Simulation summary

Q: What does r2SCAN on HSE06 geometries give for a B–Mn defect pair (B_Ga–Mn_Ga) in wurtzite gallium nitride in #186 (charge 0, spin 2, about C1 symmetry, nucleus: Ga with 4 N at 1.94 to 1.96 Å, 3.24 Å from the atom with the most spin) (remark: the isotropic part lacks core polarization; in a test radical the isotropic part was over 25% off the all-electron value)?
A: The isotropic ⁶⁹Ga hyperfine coupling a is 17.7 MHz and the axial ⁶⁹Ga hyperfine coupling b (A∥ = a + 2b) is 1.24 MHz.

Task: estimate the G0W0@ωB97X-D3(BJ)//ωB97X-D3(BJ) result for gaseous Fe(CO)3 (name: tricarbonyliron) (remark: not checked against measurements).
Answer: binding energy of occupied level 13 (counted from the highest, with levels of like energy grouped) 19.1 eV, binding energy of occupied level 14 (counted from the highest, with levels of like energy grouped) 19.2 eV and binding energy of occupied level 15 (counted from the highest, with levels of like energy grouped) 34.8 eV

Task: estimate the r2SCAN+rVV10 result for m-phase Hf0.5Zr0.5O2 with P21/c symmetry (+2% biaxial strain relative to the polar phase's (011) plane, lowest-energy orientation for this phase, one Hf16Zr16O64 SQS cell).
Answer: mean bond length of O 2.128 Å

Q: What does RPBE give for a Si dangling bond (backed by two Si and one Ge, a model of the Pb1 centre) near the interface of SiO2/Si0.5Ge0.5(001) strained to Si (1.0 Å into the Si0.5Ge0.5 from interface 1, total charge 0, reaction: Si• + HCl → Si-Cl + H) (remark: one path at one site in one model; not checked against measurements)?
A: The reaction energy (final less initial state) is 1.48 eV.

Q: What does HISS give for O_i point defect near the interface of a-HfO2 on a-InGaZnO4 (0.8 Å into the amorphous InGaZnO4 from interface 2, bonded to 1 Hf + 1 In + 1 O at charge +1, bonded to 1 Ga + 2 Hf at charge -2) (remark: one site in one model; the same calculation in HSE06 missed its lab check)?
A: The transition level above valence band of amorphous InGaZnO4 (+1/0) is 2.04 eV.

Task: estimate the r2SCAN+rVV10 result for hexagonal La2O3(0001) with 0.8 HF nm⁻² adsorbed on the initially clean surface (in-plane supercell area: 1.20 nm2) (remark: a rebuilt layer, which a real surface needn't reach).
Answer: mean Bader charge (added H bonded to 1 O) 0.54 e and mean H-O bond length (added H bonded to 1 O) 0.961 Å

Task: estimate the harmonic transition-state theory on r2SCAN+rVV10//rev-vdW-DF2 result for the elementary step Si3H8* → SiH3SiH2SiH2* + H* on NiSi(111) (Ni/Si termination) precovered with 1.9 ethylcyclopentadienyl (EtCp) per nm² (periodic surface cell of 1.54 square nanometres) (remark: the same calculation in rev-vdW-DF2 missed its lab check on clean surfaces' barriers; a lower path, on which other bonds change too, may exist).
Answer: log10 of the forward rate constant in s⁻¹ (200 °C) 6.1, log10 of the forward rate constant in s⁻¹ (300 °C) 7.2, log10 of the forward rate constant in s⁻¹ (400 °C) 7.9, log10 of the backward rate constant in s⁻¹ (300 °C, per site at unit coverages) -2.8 and log10 of the reaction probability per collision from the gas (300 °C, if the layer doesn't block it) -3.5

Task: estimate the DFT (r2SCAN) result for a Ga atom (bonded to 4 O; 3.77 Å from the defect) at an O vacancy (charge 0; the missing O was bonded to 1 Ga and 2 Zn; nearest metals Zn at 1.3 Å, Ga at 1.6 Å, Zn at 1.7 Å, Zn at 3.4 Å and Ga at 3.5 Å) in amorphous GaZnO_x (Ga/Zn = 1/2) (remark: not checked against measurements; a learned potential made the glass; with the core hole its sign may differ).
Answer: initial-state Ga 1s binding-energy shift (relative to its element's mean in the defect-free film) -0.04 eV and initial-state Ga 1s binding-energy shift (relative to the same atom without the defect) -0.03 eV

Task: estimate the LAK on r2SCAN geometries result for an O atom (bonded to 2 Ga and 1 Zn at 1.83 to 1.94 Å) in amorphous In-Ga-Zn oxide (In:Ga:Zn = 1:4:1) (defect-free, quenched sample 6) (remark: such values missed their lab check; a learned potential made the glass).
Answer: quadrupole coupling C_Q of ¹⁷O 4.51 MHz

Q: What does PBEsol on r2SCAN geometries give for Hf-for-W substitution in amorphous WSi2 (mean value over the sites sampled) (remark: not checked against measurements; a learned potential made the glass; other atoms move most in some hops; only 2 sites gave a value; sites were chosen for an easy hop of the host's atom)?
A: The activation energy of the vacancy hop relative to W's own (barrier difference less binding) is -1.43 eV.

Task: estimate the DFT (r2SCAN) result for Cd diffusion via vacancies in Mo2C (dimolybdenum carbide) in #60 (substituting for Mo, with an Mo vacancy partner, cell setting a < c < b).
Answer: Bader charge of Cd (at the transition state) 0.43 e, magnetic moment of Cd (at the transition state) 0 μB, relaxation volume (at the transition state) -3.3 Å³, shortest Cd-C distance (at the transition state) 2.28 Å and shortest Cd-Mo distance (at the transition state) 2.85 Å

Task: estimate the rev-vdW-DF2 result for the band of the rock of CH3 bonded to Pt (6 modes per cell) at the reacting site after the step Pt(MeCp)Me3 → C9H15Pt* + H* (Pt(MeCp)Me3 dissociates at a C-H bond of the ring's methyl) on bare Ir(111) (1.0 nm² cell) (remark: such values missed their lab check in r2SCAN+rVV10; the product may have lower forms).
Answer: harmonic wavenumber (intensity-weighted mean) 843 cm-1

Q: What does hybrid DFT (HSE06) give for Ca on Al's site next to Hf on Al's site in wurtzite AlN in P63mc (charge +1, spin 1/2, about C1 symmetry, nucleus: Hf with 4 N at 1.98 to 2.05 Å, part of the defect, 4.74 Å from the atom with the most spin) (remark: the isotropic part lacks core polarization)?
A: The principal ¹⁷⁷Hf hyperfine value (smallest in size) is 0.00 MHz, the principal ¹⁷⁷Hf hyperfine value (middle in size) is -0.05 MHz and the principal ¹⁷⁷Hf hyperfine value (largest in size) is -0.11 MHz.

Q: What does r2SCAN+rVV10 give for the band of the Al-N stretch of N bonded to Al and two C (mixed with the symmetric N-C stretch of CH3 bonded to N; one mode per cell) at the reacting site after the step Hf(NMe2)4 → Hf(NMe2)3* + NMe2* on Al(111) with no preadsorbed species (slab model with a cell area of 1.1 nm²) (remark: not checked against measurements; the product may have lower forms)?
A: The infrared intensity (per cell, field normal to the surface) is 2.6 km/mol.

Task: estimate the r2SCAN ΔSCF on r2SCAN+rVV10 geometries result for a surface Ga atom (bonded to 3 As, and to N of the adsorbate; 0.2 Å below the adsorbate-free surface's top heavy atom; one of 2 alike) beside intact adsorbed Sn(NMe2)4 on clean GaAs(110) (surface coverage 0.74 nm⁻²) (remark: its lab check passed, but had no case like this; partly dissociated, with a bond stretched by over 18%).
Answer: core-level Ga 2p3/2 binding-energy shift (relative to the substrate's own line) -0.07 eV, initial-state part of the Ga 2p3/2 shift (relative to the substrate's own line) -0.32 eV and final-state (screening) part of the Ga 2p3/2 shift (relative to the substrate's own line) 0.25 eV

Q: What does ωB97X-D3(BJ) give for the product complex (PC) for the ligand exchange WOF4(g) + SiCl(CH3)3(g) → WOClF3(g) + SiF(CH3)3(g) (spin-zero state)?
A: The entropy at 298 K and 1 bar relative to the separated reactants is -150.5 J/(mol K) and the total Hirshfeld charge on the first reactant's atoms is -0.14 e.